Simulation summary

Au3AlGa2Te6 (Cm) | PET-MAD-S 1.6 (machine-learned potential) | bulk modulus B0: 49 GPa
ordered MgSn0.75Si0.25N2 (R3m) | PBE | bulk modulus B0: 120 GPa